First-principles data

Calculations on the V-Cr-Ir compound VCrIr₆ (space group P4/mmm, no. 123) with revTPSS yield a total magnetic moment per atom of 0.19 Bohr magnetons per atom.
Calculations on InAg₂AsTe₄ (space group I4̄, no. 82) with HSE06 yield a formation energy from the elements of -0.16 eV per atom.
Calculations on CrPt4NiP (space group P4/mmm) with r2SCAN yield a cell volume per atom of 14.4 Å³ per atom.
Calculations on the Mn-Pt-Ni compound MnPtNi₂ (space group P4/mmm, no. 123) with PBEsol+SOC yield a total magnetic moment per atom of 1.13 Bohr magnetons per atom.
Calculations on BiMg₂KCsSb (space group Aem2, no. 39) with r2SCAN yield a formation energy from the elements of -0.67 eV per atom.
Calculations on YGaGe (yttrium gallium germanide) (space group P6₃/mmc, no. 194) with PET-OMAD-S (machine-learned potential) yield a lowest optical phonon frequency at Γ (imaginary shown as negative) of -56.35 cm⁻¹.
Calculations on KTlCl4 (space group I41/a) (+3% biaxial strain in the (100) plane) with evGW@r2SCAN yield a calculated min. direct gap of 6.071 eV.
With HSE06, we obtain for Ag₂GeSSe₂ (space group Cmc2₁, no. 36) ((001) biaxial strain, ε = +2.4%) a cell volume per atom of 25.4 Å³ per atom.
Calculations on SnHg₂Zn₃S₆ (tin mercury zinc sulfide) (space group C2, no. 5) with TM yield a N(E) within ~0.4 eV of EF of 0.138 states/eV per atom.
With r2SCAN+rVV10, we obtain for Nb₃WS₇Te (space group Pm, no. 6) ((001) biaxial strain, ε = -1.2%) a N(E) within ~0.4 eV of EF of 0.556 states/eV per atom, a strain-induced change in total energy of 4.748 meV per atom and an average in-plane stress (tensile positive) of -3.012 GPa.
Calculations on the Mg-Cd-Y-In compound MgCdY₆In₄ (space group P4/mmm, no. 123) with MS-PBEl (remark: doubtful: it includes the strain energy of another functional's geometry) yield a formation energy from the elements of -0.49 eV per atom.
Calculations on ZnBi₂S₄ (zinc bismuth sulfide) (space group P3̄m1, no. 164) with PBEsol+D3(BJ) (remark: doubtful: it includes the strain energy of another functional's geometry) yield a formation energy from the elements of -0.37 eV per atom.